Computed values

In experiments on KBr (phase not stated), the band gap is 7.5 eV (50 K). With PBE0, we obtain for CsCl-type potassium bromide a calculated band gap of 5.92 eV.
Calculations on hexagonal cadmium selenide (space group P6_3/mmc, #194) with PBEsol (remark: doubtful) yield a D(E) averaged from about 0.2 eV below to about 0.2 eV above E_F of 0.026 states/eV per atom.